formula, space group, measured, method, hydrostatic bulk modulus [GPa]
TaNi2Pt6, C2/m, -, r2SCAN, 254
Ga2AlSb3, I-4m2, -, r2SCAN+rVV10, 56.5
Zr6PdGa, Pm-3, -, r2SCAN, 109
KSeCN, P21/c, -, r2SCAN+rVV10, 12.9
V12PdSi3, Pmmm, -, r2SCAN, 197
CaTi3O7, Pnma, -, r2SCAN, 29.5
ScZr4Cu, P4/mmm, -, r2SCAN, 83.7
Be2SnGeAs4, I-4, -, r2SCAN, 71.9
CaSbO3, R3, -, r2SCAN, 103
AgSnO(PO4), C2/c, -, r2SCAN, 107
ZrF4, P21/c, -, r2SCAN, 96.1
CuNi2Co3S8, R3m, -, r2SCAN, 114
orthorhombic-I ZrO2, -, "bulk modulus 220 GPa (orthorhombic-I, powder, isothermal, high-pressure phase, extrapolated to zero pressure, K' assumed 5, diamond anvil cell XRD)", r2SCAN, 200
Sr3Cu2FeO9, P-3m1, -, r2SCAN, 149
La4Mg3Ag, P4/mmm, -, r2SCAN, 37.7
C20H12FeN8Pt, P-1, -, r2SCAN+rVV10, 18.2